[PBEsol ΔSCF on r2SCAN+rVV10 geometries] W(110) (clean surface), surface W atom (bonded to 10 W, and to N of the adsorbate; 0.1 Å above the adsorbate-free surface's top heavy atom; one of 3 alike) beside intact adsorbed benzotriazole, coverage 0.88 per nm² (remark: its lab check passed, but had no case like this): W 4f7/2 binding energy (referenced to the Fermi level, calibrated to one measured line) = 31.34 eV, binding energy offset of the tungsten 4f7/2 photoemission peak from the substrate's own peak = -0.05 eV